{"compound": "low-density a-InGaZnO₄ (ρ = 4.75 g/cm³)", "system": "O atom (neighbours Ga at 1.86 Å (which has 4 O), Zn at 2.04 Å (4 O), Zn at 2.12 Å (4 O), In at 2.34 Å (6 O)), defect-free quenched configuration #8, spectral broadening 1 eV, measured ZnO peak used as the energy calibration standard", "method": "r²SCAN with half a core hole", "remark": "such values missed their lab check; a learned potential made the glass", "E_onset (O K-edge, σ = 0.25 Mb) [eV]": 531.46, "O K-edge XAS centroid (528–548 eV) [eV]": 538.90, "energy position of peak 1 of 3 in the O K-edge X-ray absorption near-edge structure [eV]": 533.3, "hν at the 2nd of 3 O K-edge absorption maxima [eV]": 537.1, "energy position of peak 3 of 3 in the O K-edge absorption spectrum [eV]": 542.7}